crystal & case & theory & remark & ionization potential [eV] \\
\hline
ScSbSe$_{2}$Te & nanosheet & DFT-HSE06 & doubtful & 5.4 \\
Sb$_{2}$STe$_{2}$ & nanosheet & PBE+D3 & doubtful & 5.8 \\
WMoS4 & sheet, -1.5% uniaxial strain in its plane, at right angles to a shortest lattice vector & DFT-r2SCAN & - & 6.0 \\
TlBr & nanosheet & DFT-r2SCAN & - & 5.6 \\
GaS & sheet & DFT-HSE06 & - & 6.8 \\
Ga4TeSeS2 & isolated sheet, biaxially strained in plane by +1% & PBEsol+D3(BJ) & doubtful & 5.5 \\
Sb2PCl2I & sheet & DFT-PBEsol & - & 5.1 \\
As$_{2}$Sb$_{2}$STe$_{5}$ & nanosheet & optB88-vdW & doubtful & 5.5 \\